Simulation summary

## Cu$_2$KSe$_2$ in I4/mmm
r2SCAN results
density of states within about 0.2 eV of the Fermi energy: 0.496 states/eV per atom